Formula	Symmetry	Theory	Result
Mn2Co2RhIrAl2	P-4m2	r²SCAN	plasma energy 2.30 eV; RMS Fermi velocity 2.22 ×10⁵ m/s; product of electrical resistivity ρ and carrier mean free path λ 24.9 ×10⁻¹⁶ Ω m²; ω$_{p}$,min 2.30 eV; ħω_p (max) 2.32 eV; figure of merit ρλ along the optimal transport axis 24.8 ×10⁻¹⁶ Ω m²
rhombohedral MnCo$_{2}$Zn$_{2}$	#166	r²SCAN	plasma energy 5.90 eV; RMS Fermi velocity 5.92 ×10⁵ m/s; product of electrical resistivity ρ and carrier mean free path λ 9.92 ×10⁻¹⁶ Ω m²; ω$_{p}$,min 5.52 eV; ħω_p (max) 6.07 eV; figure of merit ρλ along the optimal transport axis 8.68 ×10⁻¹⁶ Ω m²
ZrOs	Pm-3m	r²SCAN	plasma energy 4.84 eV; RMS Fermi velocity 9.32 ×10⁵ m/s; product of electrical resistivity ρ and carrier mean free path λ 19.8 ×10⁻¹⁶ Ω m²
orthorhombic Y$_{2}$AlTe	#63	r²SCAN+rVV10	plasma energy 2.72 eV; RMS Fermi velocity 3.50 ×10⁵ m/s; product of electrical resistivity ρ and carrier mean free path λ 25.6 ×10⁻¹⁶ Ω m²; ω$_{p}$,min 2.21 eV; ħω_p (max) 3.41 eV; figure of merit ρλ along the optimal transport axis 17.0 ×10⁻¹⁶ Ω m²
trigonal Lu$_{3}$As$_{2}$Se	#164	r²SCAN	plasma energy 4.20 eV; RMS Fermi velocity 8.28 ×10⁵ m/s; product of electrical resistivity ρ and carrier mean free path λ 23.6 ×10⁻¹⁶ Ω m²; ω$_{p}$,min 3.50 eV; ħω_p (max) 4.51 eV; figure of merit ρλ along the optimal transport axis 20.7 ×10⁻¹⁶ Ω m²
orthorhombic TaNi$_{6}$Zn$_{5}$	#65	r²SCAN	plasma energy 3.54 eV; RMS Fermi velocity 3.93 ×10⁵ m/s; product of electrical resistivity ρ and carrier mean free path λ 17.1 ×10⁻¹⁶ Ω m²; ω$_{p}$,min 1.97 eV; ħω_p (max) 4.52 eV; figure of merit ρλ along the optimal transport axis 10.6 ×10⁻¹⁶ Ω m²
monoclinic CuPdZr$_{2}$F$_{11}$	#12	r²SCAN	plasma energy 0.58 eV; RMS Fermi velocity 0.65 ×10⁵ m/s; product of electrical resistivity ρ and carrier mean free path λ 100 ×10⁻¹⁶ Ω m²; ω$_{p}$,min 0.09 eV; ħω_p (max) 0.81 eV; figure of merit ρλ along the optimal transport axis 53.8 ×10⁻¹⁶ Ω m²
trigonal MnTi$_{2}$Te$_{6}$	#164	r²SCAN+rVV10	plasma energy 2.71 eV; RMS Fermi velocity 3.89 ×10⁵ m/s; product of electrical resistivity ρ and carrier mean free path λ 29.2 ×10⁻¹⁶ Ω m²; ω$_{p}$,min 1.67 eV; ħω_p (max) 3.10 eV; figure of merit ρλ along the optimal transport axis 21.8 ×10⁻¹⁶ Ω m²
TiPdZn	P4/nmm	r²SCAN	plasma energy 4.97 eV; RMS Fermi velocity 5.15 ×10⁵ m/s; product of electrical resistivity ρ and carrier mean free path λ 11.3 ×10⁻¹⁶ Ω m²; ω$_{p}$,min 3.42 eV; ħω_p (max) 5.58 eV; figure of merit ρλ along the optimal transport axis 9.33 ×10⁻¹⁶ Ω m²
orthorhombic SrPtAl$_{3}$	#62	r²SCAN	plasma energy 3.54 eV; RMS Fermi velocity 5.42 ×10⁵ m/s; product of electrical resistivity ρ and carrier mean free path λ 22.8 ×10⁻¹⁶ Ω m²; ω$_{p}$,min 2.71 eV; ħω_p (max) 4.49 eV; figure of merit ρλ along the optimal transport axis 15.1 ×10⁻¹⁶ Ω m²
trigonal Sr$_{3}$GaTi$_{2}$O$_{9}$	#164	r²SCAN	plasma energy 1.81 eV; RMS Fermi velocity 2.32 ×10⁵ m/s; product of electrical resistivity ρ and carrier mean free path λ 38.0 ×10⁻¹⁶ Ω m²; ω$_{p}$,min 1.80 eV; ħω_p (max) 1.81 eV; figure of merit ρλ along the optimal transport axis 37.8 ×10⁻¹⁶ Ω m²
orthorhombic MgZrGaAl	#47	r²SCAN	plasma energy 5.12 eV; RMS Fermi velocity 8.38 ×10⁵ m/s; product of electrical resistivity ρ and carrier mean free path λ 16.8 ×10⁻¹⁶ Ω m²; ω$_{p}$,min 4.84 eV; ħω_p (max) 5.37 eV; figure of merit ρλ along the optimal transport axis 15.8 ×10⁻¹⁶ Ω m²